formula  space group  case  theory  remark  result
TaAsP  C2/m  (010) surface, 5.0 Å film  DFT-r2SCAN  -  nearest-neighbor distance averaged over all atoms 2.432 Å; film thickness (nucleus to nucleus) 3.415 Å; minimum interatomic distance 2.195 Å
ordered AlP0.6As0.4  R3m  (11-20) surface, 5.9 Å film  DFT-PBEsol  -  nearest-neighbor distance averaged over all atoms 2.364 Å; film thickness (nucleus to nucleus) 4.505 Å; minimum interatomic distance 2.322 Å
PtPdSi2  Pmn21  (010) surface, 16.7 Å film  DFT-PBEsol  -  nearest-neighbor distance averaged over all atoms 2.413 Å; film thickness (nucleus to nucleus) 15.62 Å; minimum interatomic distance 2.373 Å
RuCu2  I4/mmm  (001) surface, 11.6 Å film  DFT-PBE  -  nearest-neighbor distance averaged over all atoms 2.563 Å; film thickness (nucleus to nucleus) 9.643 Å; minimum interatomic distance 2.563 Å
RuB2  Pmmn  (100) surface, 8.6 Å film  DFT-r2SCAN  -  nearest-neighbor distance averaged over all atoms 1.884 Å; film thickness (nucleus to nucleus) 6.997 Å; minimum interatomic distance 1.707 Å
Y4C4IBr3  -  sheet  DFT-PBEsol  -  nearest-neighbor distance averaged over all atoms 2.183 Å; geometric thickness (center to center of the outermost atoms) 6.831 Å; unit cell dimension a 3.755 Å; b-axis lattice constant 6.964 Å; average distance d_avg from I to the 3 nearest atoms 3.097 Å; average distance d_avg from Br to the 3 nearest atoms 2.908 Å
TiCuAl4  Amm2  (010) surface, 7.9 Å film  DFT-PBE  -  nearest-neighbor distance averaged over all atoms 2.631 Å; film thickness (nucleus to nucleus) 6.160 Å; minimum interatomic distance 2.495 Å
ordered InSe0.5S0.5  Cm  2D form, 2 layers  PBE+D3(BJ)  -  nearest-neighbor distance averaged over all atoms 2.569 Å; geometric thickness (center to center of the outermost atoms) 13.69 Å; average spacing between neighboring layers 8.232 Å
TiGeO4  Cmmm  (010) surface, 6.4 Å film  DFT-PBEsol  -  nearest-neighbor distance averaged over all atoms 1.842 Å; film thickness (nucleus to nucleus) 5.970 Å; minimum interatomic distance 1.791 Å
TaCo2Al  P4/mmm  (110) surface, 9.8 Å film  DFT-PBEsol  -  nearest-neighbor distance averaged over all atoms 2.483 Å; film thickness (nucleus to nucleus) 8.164 Å; minimum interatomic distance 2.424 Å
AgPdMn2As2  P-4m2  (001) surface, 19.5 Å film  DFT-PBEsol  not the ground state  nearest-neighbor distance averaged over all atoms 2.614 Å; film thickness (nucleus to nucleus) 17.17 Å; minimum interatomic distance 2.482 Å
NiCuSe2S2  P2/m  (110) surface, 8.7 Å film  DFT-PBEsol  -  nearest-neighbor distance averaged over all atoms 2.263 Å; film thickness (nucleus to nucleus) 7.139 Å; minimum interatomic distance 2.106 Å
CuPt-ordered Ga0.5Al0.5As  -  (11-20) surface, 10.0 Å film  DFT-PBEsol  -  nearest-neighbor distance averaged over all atoms 2.437 Å; film thickness (nucleus to nucleus) 8.487 Å; minimum interatomic distance 2.417 Å
ZnHg2S2Se  P3m1  (11-20) surface, 4.2 Å film  DFT-PBE  -  nearest-neighbor distance averaged over all atoms 2.419 Å; film thickness (nucleus to nucleus) 2.913 Å; minimum interatomic distance 2.270 Å
HfWN2O2  Pc  (010) surface, 10.1 Å film  DFT-PBEsol  -  nearest-neighbor distance averaged over all atoms 1.921 Å; film thickness (nucleus to nucleus) 9.689 Å; minimum interatomic distance 1.767 Å
1T-Li2MnO2  -  (0001) surface, 5.2 Å film  DFT-PBEsol  -  nearest-neighbor distance averaged over all atoms 1.992 Å; film thickness (nucleus to nucleus) 3.805 Å; minimum interatomic distance 1.931 Å
fcc Cu  -  (111) surface, 6.2 Å film  DFT-PBEsol  -  nearest-neighbor distance averaged over all atoms 2.499 Å; film thickness (nucleus to nucleus) 4.061 Å; minimum interatomic distance 2.499 Å
CoMnAs2  Pmn21  (100) surface, 6.9 Å film  DFT-PBE  -  nearest-neighbor distance averaged over all atoms 2.335 Å; film thickness (nucleus to nucleus) 5.575 Å; minimum interatomic distance 2.246 Å
InAl2N3  P3m1  (11-20) surface, 6.5 Å film  DFT-PBE  -  nearest-neighbor distance averaged over all atoms 1.884 Å; film thickness (nucleus to nucleus) 5.437 Å; minimum interatomic distance 1.792 Å
Hf2SSeTe2  Pm  2D form, 1 layer  PBE+D3(BJ)  -  nearest-neighbor distance averaged over all atoms 2.670 Å; geometric thickness (center to center of the outermost atoms) 3.406 Å; unit cell dimension a 3.786 Å; b-axis lattice constant 6.545 Å
ZrS2  Pca21  (100) surface, 9.6 Å film  DFT-r2SCAN  -  nearest-neighbor distance averaged over all atoms 2.467 Å; film thickness (nucleus to nucleus) 8.559 Å; minimum interatomic distance 2.342 Å
MoSiC2  P63mc  (11-20) surface, 7.7 Å film  DFT (LDA)  -  nearest-neighbor distance averaged over all atoms 1.873 Å; film thickness (nucleus to nucleus) 6.470 Å; minimum interatomic distance 1.781 Å
Zr6CN5  C2/m  (100) surface, 14.5 Å film  DFT (LDA)  -  nearest-neighbor distance averaged over all atoms 2.216 Å; film thickness (nucleus to nucleus) 12.68 Å; minimum interatomic distance 2.143 Å
Ni3Fe  I4/mmm  (100) surface, 3.5 Å film  DFT-PBE  -  nearest-neighbor distance averaged over all atoms 2.408 Å; film thickness (nucleus to nucleus) 1.661 Å; minimum interatomic distance 2.405 Å
β-Sn-type InSb  -  (100) surface, 8.7 Å film  DFT-PBEsol  -  nearest-neighbor distance averaged over all atoms 2.981 Å; film thickness (nucleus to nucleus) 5.967 Å; minimum interatomic distance 2.953 Å
MgSiO3  C2/m  (001) surface, 5.5 Å film  DFT-PBEsol  -  nearest-neighbor distance averaged over all atoms 1.691 Å; film thickness (nucleus to nucleus) 4.339 Å; minimum interatomic distance 1.586 Å
MoRu2Al  Fm-3m  (110) surface, 6.4 Å film  DFT-PBEsol  -  nearest-neighbor distance averaged over all atoms 2.559 Å; film thickness (nucleus to nucleus) 4.702 Å; minimum interatomic distance 2.530 Å
Ga2O3  -  thin film exposing the (100) face, about 12 Å thick, with Al for the outermost Ga  DFT-PBEsol  -  nearest-neighbor distance averaged over all atoms 1.858 Å; geometric thickness (center to center of the outermost atoms) 9.892 Å; first-neighbor distance from a substitutional site to the film's host atoms 1.811 Å
TaTiAl8  P2/m  (110) surface, 7.6 Å film  DFT-PBE  -  nearest-neighbor distance averaged over all atoms 2.688 Å; film thickness (nucleus to nucleus) 6.459 Å; minimum interatomic distance 2.635 Å
InAlPAs  R3m  (11-20) surface, 12.4 Å film  DFT-PBE  -  nearest-neighbor distance averaged over all atoms 2.461 Å; film thickness (nucleus to nucleus) 11.32 Å; minimum interatomic distance 2.365 Å
CaPbB4C4  I422  (100) surface, 5.4 Å film  DFT-PBE  -  nearest-neighbor distance averaged over all atoms 1.682 Å; film thickness (nucleus to nucleus) 4.234 Å; minimum interatomic distance 1.433 Å
AuCuSn2  P-3m1  (11-20) surface, 8.6 Å film  DFT-PBE  -  nearest-neighbor distance averaged over all atoms 2.699 Å; film thickness (nucleus to nucleus) 6.488 Å; minimum interatomic distance 2.668 Å